Calculated properties

| compound | space group | system | functional | calculated gap between the highest occupied and lowest unoccupied levels [eV] |
|---|---|---|---|---|
| ZrPdSi | Pnma | Ta_Zr center, 1 in 8 | r²SCAN | 0.000 |
| In7As2Sb5 | P1 | S_As center (site 2 of 2), 1 in 4 | HSE06 | 0.000 |
| hexagonal WSi2 | P6222 | Cu substituting for Si, 1 in 18 | HSE06 | 0.000 |
| GeSi2 | Amm2 | Ga_Ge center (next to 1 Ge and 3 Si), 1 in 12 | optB88-vdW | 0.000 |
| KRhO2 | R-3m | N_O center, 7.14% N | LDA | 0.234 |
| MgSn7O8 | I4mm | - | r²SCAN+D3(BJ)+SOC | 0.017 |
| Ga4PAs2Sb | Amm2 | - | PBEsol | 0.000 |
| AgZnInSe3 | Cm | Hg_In center, 1 in 6 | PBEsol | 0.000 |